GeP, sheet, +1% biaxial strain in its plane by LDA => electron affinity χ 4.36 eV